First-principles data

Cu<sub>7</sub>Zn (No. 225), neutral zinc vacancy, 32-site supercell / MS-PBEl / density of states within about 0.4 eV of the Fermi energy 0.306 states/eV per atom
HfZr3Ta2N6 (Cm) / DFT-r2SCAN / density of states within about 0.4 eV of the Fermi energy 0.330 states/eV per atom